DFT results

gaseous ZrF was studied in PBE0-D3(BJ) (remark: a ground state's spin is unsure), where its Zr-F bond length (central atom to ligand) equals 1.853 Å, its q$_{IAO}$ of the central Zr equals 0.42 e and its Bader partial charge on the Zr centre equals 0.70 e.

the TS for the abstraction ZrF$_4$ + CH$_3$ → ZrF$_3$ + CH$_3$F in the gas phase (doublet path) was studied in ωB97X-D3(BJ), where its d(Zr–F) of the breaking bond equals 2.08 Å, its breaking-bond Zr-F MBO equals 0.47, its distance between the C and F atoms of the bond being made equals 1.73 Å and its MBO of the forming C–F bond equals 0.37.

Within PBE0-D3(BJ), gaseous ZrF3Cl is found to have a Zr-F bond length (central atom to ligand) of 1.884 Å, a Zr-Cl bond length (central atom to ligand) of 2.342 Å, a q$_{IAO}$ of the central Zr of 1.82 e and a Bader partial charge on the Zr centre of 2.69 e.

gaseous ZrF(NMe2)⁺ (doublet, cation of: (dimethylamido)fluorozirconium) was studied in ωB97X-D3(BJ), where its R_Zr–F equals 1.860 Å, its R_Zr–N equals 1.921 Å and its F-Zr-N bond angle equals 106 deg.

Within ωB97X-D3(BJ), the metathesis reaction ZrF$_4$ + AlI$_3$ → ZrF$_3$I + AlFI$_2$ in the gas phase is found to have a length of the first reactant's zirconium–fluorine bond undergoing reaction of 1.90 Å, a Zr–F Mayer bond order in the first reactant (reacting bond) of 0.92, a Zr partial charge in the first reactant (Hirshfeld scheme) of 1.06 e, a length of the aluminum–iodine bond that reacts in the second reactant of 2.43 Å, a Mayer's bond order for the reacting aluminum-iodine bond in the second-listed reactant of 1.29 and a Hirshfeld charge of the aluminum atom in the second reactant of 0.35 e.

Within ωB97X-D3(BJ), gaseous ZrF2Cl2 (name: dichlorodifluorozirconium) is found to have a Zr(center)–F(ligand) distance of 1.886 Å, a Zr(center)–Cl(ligand) distance of 2.329 Å, a θ_Cl-Zr-Cl of 110 deg, a minimum Cl-Zr-F angle of 109 deg, a largest chlorine–zirconium–fluorine bond angle of 110 deg and a θ_F-Zr-F of 109 deg.

Within ωB97X-D3(BJ), gaseous ZrF3 (name: zirconium trifluoride) is found to have a Zr(center)–F(ligand) distance of 1.913 Å and a θ_F-Zr-F of 120 deg.

the insertion reaction ZrF$_4$ + SiCl$_2$ → Zr(SiCl$_2$F)F$_3$ in the gas phase was studied in ωB97X-D3(BJ), where its Zr–F distance in the product (broken bond) equals 3.85 Å, its MBO(Zr···F) for the cleaved bond in the product equals 0.00, its d(Zr–Si) of the new bond in the product equals 2.68 Å, its MBO of the newly formed Zr–Si bond in the product equals 0.77, its d(Si–F) of the new bond in the product equals 1.59 Å and its MBO of the newly formed Si–F bond in the product equals 1.17.